Crystal & Space group & Theory & Result \\
\hline
CaSc₂Ni & No. 26 & PET-OMat, harmonic, on a structure that the potential relaxed and DFT didn't & MLIP-predicted lowest ω_opt(Γ) (< 0 if imaginary) 6 1/cm; highest zone-centre mode wavenumber from an ML force field neglecting LO/TO splitting 250 1/cm; minimum phonon frequency over cell-doubling q-points with a machine-learned interatomic potential (negative values denote imaginary frequencies) 2 1/cm; most negative phonon frequency (MLIP, 0 if no imaginary modes) 0 1/cm; highest phonon frequency from a machine-learned interatomic potential 259 1/cm; average vibrational frequency calculated with a machine-learned force field 146 1/cm \\
InMoN₂ & No. 12 & PET-OMat, harmonic, on a structure that the potential relaxed and DFT didn't & MLIP-predicted lowest ω_opt(Γ) (< 0 if imaginary) 54 1/cm; highest zone-centre mode wavenumber from an ML force field neglecting LO/TO splitting 699 1/cm; minimum phonon frequency over cell-doubling q-points with a machine-learned interatomic potential (negative values denote imaginary frequencies) 21 1/cm; most negative phonon frequency (MLIP, 0 if no imaginary modes) 0 1/cm; highest phonon frequency from a machine-learned interatomic potential 742 1/cm; average vibrational frequency calculated with a machine-learned force field 309 1/cm \\
ScAlTiO₅ & No. 62 & PET-MAD, harmonic, on a structure that the potential relaxed and DFT didn't & MLIP-predicted lowest ω_opt(Γ) (< 0 if imaginary) 67 1/cm; highest zone-centre mode wavenumber from an ML force field neglecting LO/TO splitting 898 1/cm; minimum phonon frequency over cell-doubling q-points with a machine-learned interatomic potential (negative values denote imaginary frequencies) 46 1/cm; most negative phonon frequency (MLIP, 0 if no imaginary modes) 0 1/cm; highest phonon frequency from a machine-learned interatomic potential 928 1/cm; average vibrational frequency calculated with a machine-learned force field 413 1/cm \\
WMo₃N₆ & No. 193 & PET-MAD, harmonic, on a structure that the potential relaxed and DFT didn't & MLIP-predicted lowest ω_opt(Γ) (< 0 if imaginary) 99 1/cm; highest zone-centre mode wavenumber from an ML force field neglecting LO/TO splitting 760 1/cm; minimum phonon frequency over cell-doubling q-points with a machine-learned interatomic potential (negative values denote imaginary frequencies) 67 1/cm; most negative phonon frequency (MLIP, 0 if no imaginary modes) 0 1/cm; highest phonon frequency from a machine-learned interatomic potential 760 1/cm; average vibrational frequency calculated with a machine-learned force field 412 1/cm \\
Cu₂Cd₂O₅ & No. 33 & PET-MAD, harmonic, on a structure that the potential relaxed and DFT didn't & MLIP-predicted lowest ω_opt(Γ) (< 0 if imaginary) 39 1/cm; highest zone-centre mode wavenumber from an ML force field neglecting LO/TO splitting 665 1/cm; minimum phonon frequency over cell-doubling q-points with a machine-learned interatomic potential (negative values denote imaginary frequencies) 24 1/cm; most negative phonon frequency (MLIP, 0 if no imaginary modes) 0 1/cm; highest phonon frequency from a machine-learned interatomic potential 665 1/cm; average vibrational frequency calculated with a machine-learned force field 330 1/cm \\
Ag₂HfO₃ & No. 173 & PET-MAD, harmonic, on a structure that the potential relaxed and DFT didn't & MLIP-predicted lowest ω_opt(Γ) (< 0 if imaginary) 22 1/cm; highest zone-centre mode wavenumber from an ML force field neglecting LO/TO splitting 721 1/cm; minimum phonon frequency over cell-doubling q-points with a machine-learned interatomic potential (negative values denote imaginary frequencies) 14 1/cm; most negative phonon frequency (MLIP, 0 if no imaginary modes) 0 1/cm; highest phonon frequency from a machine-learned interatomic potential 721 1/cm; average vibrational frequency calculated with a machine-learned force field 277 1/cm \\
CaMg₅Bi₃ & No. 164 & PET-MAD, harmonic, on a structure that the potential relaxed and DFT didn't & MLIP-predicted lowest ω_opt(Γ) (< 0 if imaginary) 6 1/cm; highest zone-centre mode wavenumber from an ML force field neglecting LO/TO splitting 299 1/cm; minimum phonon frequency over cell-doubling q-points with a machine-learned interatomic potential (negative values denote imaginary frequencies) 3 1/cm; most negative phonon frequency (MLIP, 0 if no imaginary modes) 0 1/cm; highest phonon frequency from a machine-learned interatomic potential 317 1/cm; average vibrational frequency calculated with a machine-learned force field 143 1/cm \\
ZnGa₂SiO₆ & No. 10 & PET-MAD, harmonic, on a structure that the potential relaxed and DFT didn't & MLIP-predicted lowest ω_opt(Γ) (< 0 if imaginary) 56 1/cm; highest zone-centre mode wavenumber from an ML force field neglecting LO/TO splitting 1081 1/cm; minimum phonon frequency over cell-doubling q-points with a machine-learned interatomic potential (negative values denote imaginary frequencies) 28 1/cm; most negative phonon frequency (MLIP, 0 if no imaginary modes) 0 1/cm; highest phonon frequency from a machine-learned interatomic potential 1103 1/cm; average vibrational frequency calculated with a machine-learned force field 424 1/cm \\
Cu₅GaO₄ & No. 164 & PET-MAD, harmonic, on a structure that the potential relaxed and DFT didn't & MLIP-predicted lowest ω_opt(Γ) (< 0 if imaginary) 16 1/cm; highest zone-centre mode wavenumber from an ML force field neglecting LO/TO splitting 749 1/cm; minimum phonon frequency over cell-doubling q-points with a machine-learned interatomic potential (negative values denote imaginary frequencies) 7 1/cm; most negative phonon frequency (MLIP, 0 if no imaginary modes) 0 1/cm; highest phonon frequency from a machine-learned interatomic potential 749 1/cm; average vibrational frequency calculated with a machine-learned force field 299 1/cm \\
Ga₃AlO₃ & No. 12 & PET-MAD, harmonic, on a structure that the potential relaxed and DFT didn't & MLIP-predicted lowest ω_opt(Γ) (< 0 if imaginary) 15 1/cm; highest zone-centre mode wavenumber from an ML force field neglecting LO/TO splitting 848 1/cm; minimum phonon frequency over cell-doubling q-points with a machine-learned interatomic potential (negative values denote imaginary frequencies) -27 1/cm; most negative phonon frequency (MLIP, 0 if no imaginary modes) -60 1/cm; highest phonon frequency from a machine-learned interatomic potential 848 1/cm \\
HfTi₂N₄ & No. 166 & PET-MAD, harmonic, on a structure that the potential relaxed and DFT didn't & MLIP-predicted lowest ω_opt(Γ) (< 0 if imaginary) 92 1/cm; highest zone-centre mode wavenumber from an ML force field neglecting LO/TO splitting 821 1/cm; minimum phonon frequency over cell-doubling q-points with a machine-learned interatomic potential (negative values denote imaginary frequencies) 31 1/cm; most negative phonon frequency (MLIP, 0 if no imaginary modes) 0 1/cm; highest phonon frequency from a machine-learned interatomic potential 829 1/cm; average vibrational frequency calculated with a machine-learned force field 398 1/cm \\
LaMg₂AsS₅ & No. 2 & PET-MAD, harmonic, on a structure that the potential relaxed and DFT didn't & MLIP-predicted lowest ω_opt(Γ) (< 0 if imaginary) 27 1/cm; highest zone-centre mode wavenumber from an ML force field neglecting LO/TO splitting 383 1/cm; minimum phonon frequency over cell-doubling q-points with a machine-learned interatomic potential (negative values denote imaginary frequencies) 15 1/cm; most negative phonon frequency (MLIP, 0 if no imaginary modes) 0 1/cm; highest phonon frequency from a machine-learned interatomic potential 383 1/cm; average vibrational frequency calculated with a machine-learned force field 194 1/cm \\